{"compound": "lanthanum manganese germanide (La₂MnGe₃)", "space_group": "Pmm2", "method": "r2SCAN", "bulk modulus [GPa]": 71}